DFT results

r2SCAN+rVV10//rev-vdW-DF2 predicts that the reaction MoOCl4* → MoOCl3* + Cl* on Mo(321) precovered with 7.2 CH3 per nm² (1.11 nm² cell) (remark: the same calculation in rev-vdW-DF2 missed its lab check on clean surfaces' barriers; the saddle has no imaginary mode on a rigid slab; the layer rearranges into a higher form than its reference, and a lower one may exist; the search may have missed a lower arrangement of the layer; any barrier to entering the layer is left out) has an energy of the transition state relative to the gas-phase reactant of -3.50 eV.
RPBE//rev-vdW-DF2 predicts that the reaction (CH3)2NNH2* → CH3N(CH2)NH2* + H* on Ru(0001) precovered with 11.8 F per nm² (1.02 nm² cell) (remark: the barrier may be too high, as the path starts above the reactants' lowest state; any barrier to entering the layer is left out) has an energy of the transition state relative to the gas-phase reactant of 0.70 eV.